Calculated properties

reaction RuCp(CO)2* → RuCp(CO)* + CO* on Ru(10-11); rev-vdW-DF2 (remark: this method missed its lab check); intrinsic activation energy of the surface step, from the adsorbed reactant: 0.17 eV
elementary step BH* → B* + H* on O/Mo(110) (O precoverage 8.0 nm⁻²), 1.12 nm² of surface per periodic cell; r²SCAN+rVV10//rev-vdW-DF2 (remark: the same calculation in rev-vdW-DF2 missed its lab check on clean surfaces' barriers; the barrier may be too high, as the path starts above the reactants' lowest state); intrinsic activation energy of the surface step, from the adsorbed reactant: 0.46 eV; Ea of the reverse step, with the products adsorbed apart as the reference: 0.49 eV; transition-state destabilization relative to the clean surface, both energies referenced to the gas (positive = less stable): 0.62 eV